Calculated properties

| compound | symmetry | theory | result |
|---|---|---|---|
| wolframite InTaO4 | - | DFT-HSE06 | theoretical direct band gap 5.53 eV; theoretical density 8.25 g/cc; E_compound − E_competing phases -54 meV atom⁻¹ |
| InSbS3 | R3m | DFT-HSE06 | theoretical direct band gap 1.38 eV; bandgap calculated with spin–orbit coupling (SOC) 1.24 eV |
| LaO(O2) | Pmmn, no. 59 | DFT-HSE06 | theoretical direct band gap 0.53 eV |
| Al4Ge3O12 | C2/m | DFT-HSE06 | theoretical direct band gap 4.84 eV; bandgap calculated with spin–orbit coupling (SOC) 4.84 eV |